{"formula": "CaAlYZn", "sg": "P4mm", "xc": "HSE06", "remark": "doubtful: it includes the strain energy of another functional's geometry", "E_f [eV/atom]": -0.32}
{"formula": "NaH₂N", "sg": "P4̄2₁m", "case": "under biaxial strain of -1.5% in the (001) plane", "xc": "LDA", "E(ε) − E(0) [meV atom⁻¹]": 0.991, "mean in-plane stress σ∥ (positive = tensile) [GPa]": -1.060}
{"formula": "Al₂NP", "sg": "P3m1", "xc": "PBEsol", "E_f [eV/atom]": -0.73}
{"formula": "BaCaZnS₃", "sg": "Cmcm", "xc": "r2SCAN", "calculated energy gap [eV]": 2.56}
{"formula": "Au2BrI", "sg": "P-421m", "case": "+1% uniaxial strain along [110], other dimensions held", "xc": "r²SCAN+D3(BJ)", "lowest zone-center optical phonon frequency (negative if imaginary) [cm-1]": 18.79}
{"formula": "Ca2IrB", "sg": "R3m", "xc": "r2SCAN", "ρab (phonon-limited, 300 K) [μΩ cm]": 13.03, "c-axis resistivity due to electron-phonon scattering at 300 K [μΩ cm]": 43.89, "total EPC strength λ": 0.322, "electron MFP at 300 K [nm]": 11.54}
{"formula": "Sc2ZrIn", "sg": "P4/mmm", "xc": "r²SCAN+D3(BJ)-ATM", "mean atomic volume [Å³ per atom]": 22.8}
{"formula": "cubic SnO₂", "sg": "Pa3̄", "case": "under uniaxial strain of -0.5% in the [111] direction", "lab value": "unstrained SnO2 (rutile, P42/mnm): highest zone-centre phonon 782 cm⁻¹ (single crystal, B2g)", "xc": "N12", "remark": "without LO-TO splitting", "ω_max(Γ) [cm-1]": 643}